Simulation summary

With r2SCAN, we obtain for tetragonal B2Ru2Zn (P4/mbm) a theoretical density of 9.396 g/cc, a mean nearest-neighbour distance of 2.197 Å, a lattice parameter along the a axis of 6.007 Å, a unit-cell parameter c of 2.832 Å and a mean Zn-site bond distance (CN = 14) of 2.607 Å.
With r2SCAN, we obtain for cubic AlNiSn (F-43m) a theoretical density of 6.631 g/cc, a mean nearest-neighbour distance of 2.552 Å, a lattice parameter along the a axis of 5.894 Å and a mean Ni-site bond distance (CN = 8) of 2.552 Å.
Calculations on PbZn2SeTe2 (Cm) with r2SCAN yield a theoretical density of 5.955 g/cc, a mean nearest-neighbour distance of 2.614 Å, a lattice parameter along the a axis of 14.70 Å, a lattice parameter b of 4.266 Å, a unit-cell parameter c of 6.345 Å and an interaxial angle β in the conventional cell of 109.6 °.
Calculations on CdTi2Mo (P4/mmm) with PBEsol yield a theoretical density of 7.531 g/cc, a mean nearest-neighbour distance of 2.736 Å, a lattice parameter along the a axis of 3.218 Å, a unit-cell parameter c of 6.475 Å and a mean Cd-site bond distance (CN = 14) of 3.051 Å.
With r2SCAN, we obtain for monoclinic GeO8Sn3 (C2/m) a theoretical density of 6.756 g/cc, a mean nearest-neighbour distance of 1.964 Å, a lattice parameter along the a axis of 9.300 Å, a lattice parameter b of 6.260 Å, a unit-cell parameter c of 4.701 Å and an interaxial angle β in the conventional cell of 90.24 °.
With PBEsol, we obtain for rhombohedral CuPtSr2 (R3m) a theoretical density of 5.821 g/cc, a mean nearest-neighbour distance of 2.820 Å, a lattice parameter along the a axis of 4.333 Å, a unit-cell parameter c of 22.83 Å and a mean Pt-site bond distance (CN = 3) of 2.502 Å.
With r2SCAN, we obtain for SrZn2P (I-4m2) a theoretical density of 4.753 g/cc, a mean nearest-neighbour distance of 2.617 Å, a lattice parameter along the a axis of 4.245 Å, a unit-cell parameter c of 9.672 Å and a mean Zn-site bond distance (CN = 2) of 2.418 Å.
With r2SCAN, we obtain for PtCd5 (P-62m) a theoretical density of 10.87 g/cc, a mean nearest-neighbour distance of 2.951 Å, a lattice parameter along the a axis of 5.281 Å, a unit-cell parameter c of 4.788 Å and a mean Cd-site bond distance (CN = 12) of 3.015 Å.
Calculations on SnIn2S2Te2 (R3m) with r2SCAN+rVV10 yield a theoretical density of 5.877 g/cc, a mean nearest-neighbour distance of 2.792 Å, a lattice parameter along the a axis of 4.059 Å, a unit-cell parameter c of 39.66 Å and a mean In-site bond distance (CN = 6) of 2.807 Å.
Calculations on rhombohedral CoGe2NiSi2 (R3m) with r2SCAN yield a theoretical density of 6.418 g/cc, a mean nearest-neighbour distance of 2.314 Å, a lattice parameter along the a axis of 3.869 Å, a unit-cell parameter c of 19.11 Å and a mean Ni-site bond distance (CN = 8) of 2.393 Å.
With r2SCAN, we obtain for orthorhombic GeMo2O8Sn (Imm2) (remark: not the ground state) a theoretical density of 6.392 g/cc, a mean nearest-neighbour distance of 1.946 Å, a lattice parameter along the a axis of 6.519 Å, a lattice parameter b of 6.527 Å, a unit-cell parameter c of 6.243 Å and an average distance d_avg from Sn to the 6 nearest atoms of 2.054 Å.
With r2SCAN, we obtain for orthorhombic GaLa2Zn (Pmm2) a theoretical density of 6.639 g/cc, a mean nearest-neighbour distance of 3.165 Å, a lattice parameter along the a axis of 3.826 Å, a lattice parameter b of 5.018 Å, a unit-cell parameter c of 5.379 Å and a mean Ga-site bond distance (CN = 12) of 3.335 Å.